Calculated properties

- B2 Pb1 Se4 (I422): TASK calculated band gap 2.86 eV
- nickel palladium silicide (NiPdSi) (P4/nmm): PBEsol calculated band gap 0.00 eV